- Zr3RhS [Cmcm, no. 63]: DFT-r2SCAN interband ε2 at 3 eV 11, interband ε2 at 5 eV 8.6
- LaMn5P3 [Cmcm, no. 63]: DFT-r2SCAN average volume per atom 15.5 A^3/atom
- Y8AuIn3 [P63mc, no. 186]: DFT-r2SCAN average volume per atom 28.1 A^3/atom
- YMgPd6 [P4/mmm, no. 123]: DFT-r2SCAN interband ε2 at 3 eV 14, interband ε2 at 5 eV 6.8